Simulation summary

compound	symmetry	functional	remark	net spin moment [Bohr magnetons per atom]
W$_4$Sn$_9$Se$_4$S$_{19}$	P3	HSE06+D3	-	0.00
MoNb$_5$B$_{12}$	P6/mmm	r²SCAN	-	0.00
Cs4PrDy2BiSeS7	R3m	r²SCAN	4f moments left out	0.00
Cu$_3$LiH$_4$	Pmn2$_1$	HSE06	-	0.00
CoTaHf	P4/mbm	r²SCAN	-	0.00
BiPdW$_7$Ti	P4/nmm	r²SCAN	-	0.00
NiZrB$_2$O$_6$	R$\bar{3}$	r2SCAN+U	-	0.00
CdHgMg$_2$Se$_4$	I$\bar{4}$2m	r2SCAN+rVV10	-	0.00
Ca5In2P6	Pbam	r²SCAN	-	0.00
Ta$_2$Ti$_2$O$_9$	Cmmm	r²SCAN	-	0.00
LuCl	P$\bar{6}$m2	r²SCAN	-	0.00
Cs6K4Pd3Pt2C10	Cm	r²SCAN	-	0.00
BaTe$_3$	P$\bar{4}$2$_1$m	r2SCAN+rVV10	-	0.00
SnBi$_3$O$_7$	C222$_1$	r²SCAN	-	0.00
α-TiNI	-	rev-vdW-DF2	-	0.00
Mg$_2$KSbP	P4/nmm	rev-vdW-DF2	-	0.00